Crystal; Method; log10 p (cm^-3); Acceptor binding energy [eV]; Base-10 logarithm of the equilibrium solubility in cm⁻³; Supersaturation Δμ [eV]
niobium-doped WSe₂ with a dopant concentration of 10^20.65 cm⁻³, grown at 1100 °C and anion share 0.5; VASP (PBEsol); 20.65; 0.0789; 21.23; -0.415